Crystal & Case & Functional & Remark & Lattice thermal conductivity at 300 K with defect scattering from the mass difference only [W/(m K)] & κ$_{lat}$ at 300 K with the defect modeled as a pure force-constant perturbation [W/(m K)] \\
\hline
zinc-blende gallium arsenide & Ga-site Bi, neutral, 1e20 defects/cm³ & HSE06 (partly with r²SCAN force constants) + T-matrix and Boltzmann transport & the same calculation in r2SCAN missed its lab check; from a small supercell, whose images affect the defect strongly & 26.4 & 22.6 \\